When Ni substituting for Zn (next to 1 Al, 8 Au and 5 Zn) in Au5Zn4Al (P4/mmm) (1 in 16) is calculated with r²SCAN+rVV10, the density of states N(E) averaged over approximately EF ± 0.4 eV is 0.239 states/eV per atom.